Computed values

antiparallel bilayer of GaSe-type AlSe on SnS2 in AbC CbbC stacking, sites lettered from the bottom, anions in capitals, strained to a common lattice; HSE06-D3(BJ) on r²SCAN+rVV10 geometries (remark: not checked against measurements; sensitive to the layer spacing, which this method didn't relax); energy relative to AbC AccA stacking: 103.26 meV per unit cell
bilayer of GaSe-type GaInS2 (S-In-Ga-S from the bottom) on ZrS2 in AbC CbbC stacking, sites lettered from the bottom, anions in capitals, strained to a common lattice; HSE06-D3(BJ) on r²SCAN+rVV10 geometries (remark: not checked against measurements; sensitive to the layer spacing, which this method didn't relax); energy relative to AbC AccA stacking: 106.87 meV per unit cell
bilayer of GaSe-type Ga2SSe (Se-Ga-Ga-S from the bottom) on ZrS2 in AbC CbbC stacking, sites lettered from the bottom, anions in capitals, strained to a common lattice; r²SCAN+rVV10 (remark: not checked against measurements); energy relative to AbC AccA stacking: 68.55 meV per unit cell; interlayer gap Δz between the interfacial atomic planes: 3.716 Å; potential step ΔV (upper minus lower vacuum): -65.0 mV
bilayer of GaSe-type GaInSe2 (Se-Ga-In-Se from the bottom) on ZrSe2 in AbC BaaB stacking, sites lettered from the bottom, anions in capitals, strained to a common lattice; rev-vdW-DF2 (remark: not checked against measurements; sensitive to the choice of valence shells); energy relative to AbC AccA stacking: 14.94 meV per unit cell; interlayer gap Δz between the interfacial atomic planes: 3.153 Å
an antiparallel bilayer of GaSe-type AlS on HfS2 in AbC CbbC stacking, sites lettered from the bottom, anions in capitals, strained to a common lattice; rev-vdW-DF2 (remark: not checked against measurements); energy relative to AbC AccA stacking: 65.84 meV per unit cell; interlayer gap Δz between the interfacial atomic planes: 3.591 Å; potential step ΔV (upper minus lower vacuum): 151.7 mV